Calculated properties

When LiPtH (P-6m2) is calculated with r2SCAN, intrinsic part, bands filled at 300 K, the spin Hall conductivity in r2SCAN with the spin along its own flow is 426 ħ/e S/cm and the spin Hall conductivity in r2SCAN is 151 ħ/e S/cm.
We ran r2SCAN, intrinsic part, bands filled at 300 K on lanthanum bismuth telluride (LaBiTe) (P4/nmm) and found that its spin Hall conductivity in r2SCAN with the spin along its own flow is 106 ħ/e S/cm and its spin Hall conductivity in r2SCAN is 259 ħ/e S/cm.
When Pt2Ag intermetallic (P-3m1) is calculated with r2SCAN, intrinsic part, bands filled at 300 K, the spin Hall conductivity in r2SCAN with the spin along its own flow is 184 ħ/e S/cm and the spin Hall conductivity in r2SCAN is 1291 ħ/e S/cm.
We ran r2SCAN, intrinsic part, bands filled at 300 K on tantalum beryllium gallium carbide (Ta3Be2GaC) (P3m1) and found that its spin Hall conductivity in r2SCAN with the spin along its own flow is 442 ħ/e S/cm and its spin Hall conductivity in r2SCAN is -632 ħ/e S/cm.
When HfBi intermetallic (P4/nmm) is calculated with r2SCAN, intrinsic part, bands filled at 300 K, the spin Hall conductivity in r2SCAN with the spin along its own flow is 4 ħ/e S/cm and the spin Hall conductivity in r2SCAN is -207 ħ/e S/cm.
When tantalum iridium antimonide (Ta9IrSb2) (I4/mmm) is calculated with r2SCAN, intrinsic part, bands filled at 300 K, the spin Hall conductivity in r2SCAN with the spin along its own flow is 72 ħ/e S/cm and the spin Hall conductivity in r2SCAN is -247 ħ/e S/cm.
When palladium germanide (Pd8Ge) (I4/mmm) is calculated with r2SCAN, intrinsic part, bands filled at 300 K, the spin Hall conductivity in r2SCAN with the spin along its own flow is 93 ħ/e S/cm and the spin Hall conductivity in r2SCAN is 621 ħ/e S/cm.
We ran r2SCAN, intrinsic part, bands filled at 300 K on SrPtBi intermetallic (P-6m2) and found that its spin Hall conductivity in r2SCAN with the spin along its own flow is 493 ħ/e S/cm and its spin Hall conductivity in r2SCAN is 187 ħ/e S/cm.
We ran r2SCAN, intrinsic part, bands filled at 300 K on Lu2IrIn intermetallic (Fm-3m) and found that its spin Hall conductivity in r2SCAN with the spin along its own flow is 0 ħ/e S/cm and its spin Hall conductivity in r2SCAN is 816 ħ/e S/cm.
We ran r2SCAN, intrinsic part, bands filled at 300 K on ReTiSrNaO6 (P4mm) (remark: without its moments) and found that its spin Hall conductivity in r2SCAN with the spin along its own flow is 87 ħ/e S/cm and its spin Hall conductivity in r2SCAN is -46 ħ/e S/cm.
We ran r2SCAN, intrinsic part, bands filled at 300 K on WTa4Sb3As (Cm) and found that its spin Hall conductivity in r2SCAN with the spin along its own flow is 364 ħ/e S/cm and its spin Hall conductivity in r2SCAN is -647 ħ/e S/cm.
When lithium iridium telluride (LiIrTe) (P63/mmc) is calculated with r2SCAN, intrinsic part, bands filled at 300 K, the spin Hall conductivity in r2SCAN with the spin along its own flow is 195 ħ/e S/cm and the spin Hall conductivity in r2SCAN is 663 ħ/e S/cm.
When h-ditungsten trinitride is calculated with r2SCAN, intrinsic part, bands filled at 300 K, the spin Hall conductivity in r2SCAN with the spin along its own flow is 97 ħ/e S/cm and the spin Hall conductivity in r2SCAN is -19 ħ/e S/cm.
When tantalum vanadium carbide (Ta3V3C) (Fd-3m) is calculated with r2SCAN, intrinsic part, bands filled at 300 K, the spin Hall conductivity in r2SCAN with the spin along its own flow is 0 ħ/e S/cm and the spin Hall conductivity in r2SCAN is -376 ħ/e S/cm.
When NaAu2Tl intermetallic (Cmcm) is calculated with r2SCAN, intrinsic part, bands filled at 300 K, the spin Hall conductivity in r2SCAN with the spin along its own flow is 282 ħ/e S/cm and the spin Hall conductivity in r2SCAN is 168 ħ/e S/cm.
When PtAuInBi intermetallic (P3m1) is calculated with r2SCAN, intrinsic part, bands filled at 300 K, the spin Hall conductivity in r2SCAN with the spin along its own flow is 287 ħ/e S/cm and the spin Hall conductivity in r2SCAN is 416 ħ/e S/cm.
When SnTe2 (P-3m1) is calculated with r2SCAN, intrinsic part, bands filled at 300 K, the spin Hall conductivity in r2SCAN with the spin along its own flow is 25 ħ/e S/cm and the spin Hall conductivity in r2SCAN is 81 ħ/e S/cm.
We ran r2SCAN, intrinsic part, bands filled at 300 K on tantalum monoxide (Pm-3m) and found that its spin Hall conductivity in r2SCAN with the spin along its own flow is 0 ħ/e S/cm and its spin Hall conductivity in r2SCAN is -136 ħ/e S/cm.
We ran r2SCAN, intrinsic part, bands filled at 300 K on iridium boride (Ir2B) (P63/mmc) and found that its spin Hall conductivity in r2SCAN with the spin along its own flow is 267 ħ/e S/cm and its spin Hall conductivity in r2SCAN is 0 ħ/e S/cm.
When thorium bismuth antimonide (ThBiSb) (Pnma) is calculated with r2SCAN, intrinsic part, bands filled at 300 K, the spin Hall conductivity in r2SCAN with the spin along its own flow is 65 ħ/e S/cm and the spin Hall conductivity in r2SCAN is 29 ħ/e S/cm.
We ran r2SCAN, intrinsic part, bands filled at 300 K on BaNb7O9 (P4/mmm) and found that its spin Hall conductivity in r2SCAN with the spin along its own flow is 17 ħ/e S/cm and its spin Hall conductivity in r2SCAN is -44 ħ/e S/cm.
We ran r2SCAN, intrinsic part, bands filled at 300 K on titanium tungsten carbide (TiWC2) (P63/mmc) (remark: two meshes differ by 22) and found that its spin Hall conductivity in r2SCAN with the spin along its own flow is 43 ħ/e S/cm.
When PaUTi intermetallic (P6/mmm) is calculated with r2SCAN, intrinsic part, bands filled at 300 K, the spin Hall conductivity in r2SCAN with the spin along its own flow is 486 ħ/e S/cm and the spin Hall conductivity in r2SCAN is 34 ħ/e S/cm.
We ran r2SCAN, intrinsic part, bands filled at 300 K on hafnium gallium carbide (Hf2GaC) (P63/mmc) and found that its spin Hall conductivity in r2SCAN with the spin along its own flow is 219 ħ/e S/cm and its spin Hall conductivity in r2SCAN is -449 ħ/e S/cm.